* reaction Ti(N(CH3)2)2Cl2* → Ti(N(CH3)2)2Cl* + Cl* on Al-terminated Al3Ti(110) precovered with 17.1 H per nm², supercell area of 1.4 nm²: rev-vdW-DF2 (remark: this method missed its lab check on clean surfaces' barriers; the barrier may be far too high, as the path may not begin at the reactant's lowest pose; the layer rearranges into a higher form than its reference, and a lower one may exist; the search may have missed a lower arrangement of the layer; it binds differently on the clean surface) transition-state destabilisation relative to the clean surface, both energies referenced to the gas (positive = less stable) 0.88 eV
* gaseous NiHI, name: hydridoiodonickel: G0W0@ωB97X-D3(BJ)//ωB97X-D3(BJ) (remark: not checked against measurements) binding energy of the occupied level numbered 13 from the HOMO, degenerate sets counted once 20.8 eV
* amorphous Ga$_{2}$O$_{3}$ network, one Kr atom, most stable location in one simulation box, center-to-nearest-atom distance in undisturbed glass: 0.7 Å, shortest contact: Kr···O 2.74 Å: r²SCAN+rVV10 (remark: not checked against measurements; a learned potential made the glass; bonds of the glass change) insertion energy (from the gas phase, negative when bound) 1.58 eV, E$_{sol}$(with ZPE) − E$_{sol}$(without ZPE) 0.02 eV
* H-terminated Si$_{0.5}$Ge$_{0.5}$(100)-(2×1) (one H per dimer atom), band of the symmetric Hf-N stretch of N bonded to two C and Hf (mixed with the rock of CH3 bonded to N; symmetric N-C stretch of CH3 bonded to N; one mode per cell) at the reacting site after the step Si-H* + Hf(NMe2)4 → Si-Hf(NMe2)3* + HNMe2, 1.2 nm² surface cell: r²SCAN+rVV10 (remark: not checked against measurements; one random arrangement of the alloy; the product may have lower forms) per-cell infrared absorption intensity for light polarized normal to the surface 2.8 km/mol
* InAl3As4 (P-43m), interstitial Na, an ordered alloy, in the growth that favours it most, with chemical potentials relative to the elements of -0.7 eV for Na: r²SCAN with HSE06 band edges + a hydrogenic model with r²SCAN's band mass (remark: a lower state may be missing; not checked against measurements) E$_{f}$(q = 0, E$_{F}$ = E$_{VBM}$) 2.30 eV
* alpha-Al2O3 (R-3c), vanadium (V, which isn't a vacancy) on Al's site, charge +1, spin 1/2, about C1 symmetry, nucleus: V with 6 O at 1.80 to 2.00 Å, part of the defect and with the most spin: DFT-HSE06 (remark: transition-metal guests' couplings missed their lab check; the orbital term is left out, and may be large) principal ⁵¹V hyperfine coupling constant of smallest magnitude 6.14 MHz, ⁵¹V principal hyperfine parameter A$_{ii}$ of intermediate magnitude -23.7 MHz, ⁵¹V HFC tensor eigenvalue with the largest absolute value -344 MHz, core part of the ⁵¹V Fermi-contact hyperfine constant A$_{FC}$ -244 MHz
* MgO (Fm$\bar{3}$m, cubic), N$_\text{O}$–Li$_\text{Mg}$ center, charge 0, spin 1, about C2v symmetry, nucleus: O with 5 Mg at 2.06 to 2.09 Å and 1 Li at 2.16 Å, 2.98 Å from the atom with the most spin, mean of 4 alike: r²SCAN on HSE06 geometries ¹⁷O C$_{Q}$ -0.52 MHz, atomic spin population (Voronoi partitioning) 0.038 electrons
* bare Ir(111), ordered monolayer of the carboxylic acid C13H10O2 (R-COOH → RCOO* + ½ H2, R = biphenyl-4-yl), 5.24 molecules per nm², 2 per cell: r²SCAN+rVV10 on rev-vdW-DF2 geometries (remark: not checked against measurements; a thicker slab probably binds a little more strongly) energy of reaction per attached molecule starting from the unfunctionalised substrate and the gas (negative if downhill) -1.60 eV
* loss of CH$_{3}$ from adsorbed Ta(CH$_{3}$)$_{3}$Cl, giving Ta(CH$_{3}$)$_{2}$Cl* and CH$_{3}$*, on Al-terminated Al$_{3}$Ta(110) already carrying 2.9 C$_{2}$H$_{5}$ per nm², supercell area of 1.4 nm²: RPBE//rev-vdW-DF2 (remark: the saddle has no imaginary mode on a rigid slab) activation energy from the adsorbed reactant 0.87 eV, E$_{TS}$ − E(separately adsorbed products) 1.05 eV
* the gas-phase protolysis Al(CH3)2I + HI → Al(CH3)I2 + CH4: transition-state theory with Eckart tunneling on ωB97M-V//ωB97X-D3(BJ) (remark: this method missed its lab check on rates) log10 of the per-collision reaction probability at 100 °C in the high-pressure limit -6.9, log10 of the per-collision reaction probability at 200 °C in the high-pressure limit -6.3, log10 of the per-collision reaction probability at 300 °C in the high-pressure limit -5.9, log10 of the per-collision reaction probability at 400 °C in the high-pressure limit -5.5
* InMe3 adsorbed on Pt(111), with a quarter layer of O in fcc hollows (2×2), coverage 0.94 per nm², intact: vdW-DF2 (remark: not checked against measurements; at best metastable, as a reacted form is lower in r2SCAN+rVV10) E$_{ad}$ (negative values indicate attraction to the surface) -0.69 eV
* amorphous SiO$_{2}$ with an areal fluorine density of 4.1 atoms/nm², etch step (*O)3SiF + HF(g) + HF(g) → (*O)2SiF2 + *OH + HF(g) (HF breaking the Si-O back bond, with a second HF as the proton's relay), Si site, starting coordination 1 F (1.56 Å) + 3 O (1.61, 1.62, 1.64 Å), rupture of the 1.64 Å bond, lateral cell area 1.45 nm²: HSE06-D3(BJ)//r²SCAN+rVV10 (remark: not checked against measurements; one patch of a glass that a learned potential made; one site of one small amorphous model; the surface is metastable, as it has a lower form) co-adsorption energy of the two reactant molecules (negative if bound) -0.64 eV, relative energy of the separated products (separated reactants = 0) -1.20 eV, ΔE$_{rxn}$ (separated reactants → separated products, best site found) -1.34 eV, reaction energy before product desorption (relative to isolated reactants) -1.52 eV, energy required to desorb the volatile reaction product 0.32 eV